[PBEsol ΔSCF on r2SCAN+rVV10 geometries] bare W(110), Cl atom (bonded to 3 W of the surface; one of 3 alike) of reacted Si(nPr)Cl3 (split into C3H7Si (on W) and 3 × Cl (on W)), coverage 0.88 per nm² (remark: its lab check passed, but had no case like this; other products may be lower): core-level Cl 2p3/2 binding energy (from the Fermi level, calibrated to one measured line) = 199.70 eV
[ωB97M-V//ωB97X-D3(BJ)] reactant complex of the gas-phase reaction Ru(chd)(CO)2 + cyclo[NHSiH2NHSiH2] → RuH(cyclo[NSiH2NHSiH2])(chd)(CO)2, singlet; second reactant: a molecular model of a silazane ring of two Si; surface modeled: silicon nitride; chd: 1,3-cyclohexadiene (remark: not checked against measurements; a structure keeps a stray imaginary mode): enthalpy at 298 K relative to the separated reactants = -128.6 kJ/mol
[ωB97X-D3(BJ)] gaseous SiFClBr⁺, singlet, cation of: bromochlorofluorosilyl radical: harmonic wavenumber (mode 1 of 6 in ascending order) = 162 cm-1, harmonic wavenumber (mode 2 of 6 in ascending order) = 243 cm-1, harmonic wavenumber (mode 3 of 6 in ascending order) = 265 cm-1, harmonic wavenumber (mode 4 of 6 in ascending order) = 448 cm-1, harmonic wavenumber (mode 5 of 6 in ascending order) = 751 cm-1, harmonic wavenumber (mode 6 of 6 in ascending order) = 1058 cm-1
[r2SCAN ΔSCF on r2SCAN+rVV10 geometries] am-SiO₂ with a surface OH concentration of 4.1 per nm², W atom (in a molecule with no bond to the surface; bonded to 6 C) of intact adsorbed W(CO)6, coverage 0.69 per nm² (remark: its lab check passed, but had no case like this; one small patch, and a learned potential made the glass; the surface is metastable, as it has a lower form; its calibration, in a metal, may not carry over; less sure for a transition metal in a compound): core-level W 4f7/2 binding energy (from the vacuum level of the adsorbate-free surface, calibrated to one measured line) = 37.57 eV
[DFT (LDA)] wz-Al₀.₇₅Sc₀.₂₅N with O impurities on 6.25% of anion lattice sites, compensated by vacancies on 2.08% of cation lattice sites, (0001) film at -2% biaxial strain, one quasi-random Al35Sc12N45O3 cell (remark: not checked against measurements): longitudinal sound speed along c at open circuit = 9.53 km/s
[RPBE//r2SCAN+rVV10] initially clean beta-Si₃N₄(101̄0) with 3 O substituted for 2 N at each of 2.3 × 10¹⁴ sites/cm², reaction 2 N(surface) + 3 H2O(g) → 3 O(surface) + 2 NH3(g), 1.32 nm² cell (remark: not checked against measurements; a rebuilt layer, which a real surface needn't reach): mean reaction energy (from zero up to this coverage) = -6.55 eV, mean reaction energy (from 1.5 per nm² up to this coverage) = -6.22 eV
[PBE0-D3(BJ)] gaseous ZnMe(SMe): Zn-C distance (centre to ligand) = 1.920 Å, Zn-S distance (centre to ligand) = 2.155 Å, intrinsic atomic orbital charge on the central Zn = 1.17 e, Bader charge on the central Zn = 0.83 e
[LAK] PdZr₂H₂ [I4/mmm], r2SCAN structure: ballistic conductance per area (across the (001) plane) = 0.745 ×10¹⁵ S/m², ballistic conductance per area (across the (100) plane) = 0.786 ×10¹⁵ S/m², ballistic conductance per area (across the (110) plane) = 0.806 ×10¹⁵ S/m², ballistic conductance per area (across the (101) plane) = 0.800 ×10¹⁵ S/m², ballistic conductance per area (across the (111) plane) = 0.816 ×10¹⁵ S/m²
[B2GP-PLYP-D3(BJ)//ωB97X-D3(BJ)] gas-phase dissociative electron attachment e⁻ + ZrCpBr2 → ZrBr2⁻ + Cp (remark: not checked against measurements; a ground state's spin is unsure): thermochemical threshold energy at 0 K = 3.42 eV
[r2SCAN+rVV10] Ru(0001) (clean surface), reaction Mo(C6H6)2 → C12H11Mo* + H* (by C-H scission), 1.01 nm² cell (remark: this method missed its lab check on barriers; crowded by its periodic images; the adsorbed molecule has a nearly broken bond): activation barrier (from the adsorbed state) = 1.10 eV
[optB88-vdW//rev-vdW-DF2] O-precovered Rh(111) (6.0 × 10¹⁴ O cm⁻²): O₂* → 2 O*, 1.01 nm² cell (remark: the same calculation in rev-vdW-DF2 missed its lab check on clean surfaces' barriers): activation barrier from the adsorbed reactant = 0.40 eV, reverse activation barrier from the separately adsorbed products = 2.33 eV, energy of the transition state less that on the clean surface, both relative to the gas = 0.69 eV
[ωB97M-V//ωB97X-D3(BJ)] the gas-phase dissociation GaMe2(NH2)⁺ → GaMe(NH2)⁺ + CH3 (remark: not checked against measurements): dissociation energy at 0 K = 0.93 eV
[optB88-vdW//rev-vdW-DF2] SiF₂I₂* → SiFI₂* + F* on the Si-terminated Mo₃Si(110) surface (remark: not checked against measurements): reaction energy (each species adsorbed separately) = -0.35 eV
[rev-vdW-DF2] Ti(CH₂)Cl₃ on Si-terminated C54-TiSi₂(111): shortest bond from adsorbate Ti to surface Si = 2.88 Å, shortest bond from adsorbate Ti to surface Ti = 3.00 Å, shortest bond from adsorbate C to surface Si = 1.87 Å, shortest bond from adsorbate C to surface Ti = 2.31 Å, Ti-C bond length within the adsorbate = 2.29 Å, longest C-H bond length within the adsorbate = 1.11 Å
[RPBE-D3//r2SCAN+rVV10] aniline adsorbed on amorphous InGaZnO4 with 6.9 OH per nm², coverage 0.86 per nm², intact (remark: not checked against measurements; one small patch, and a learned potential made the glass; the surface is metastable, as it has a lower form): adsorption energy (negative if bound) = -0.95 eV
[transition-state theory on PBEsol with r2SCAN+rVV10's prefactor] single platinum adatom at a close-packed step of Cu(100) (remark: the same calculation in r2SCAN+rVV10 missed its lab check on barriers): rate per path of hopping on the terrace (25 °C) = 1.2e-05 s⁻¹, rate per path of hopping on the terrace (100 °C) = 0.035 s⁻¹, rate per path of hopping on the terrace (250 °C) = 330 s⁻¹, rate per path of hopping on the terrace (400 °C) = 53000 s⁻¹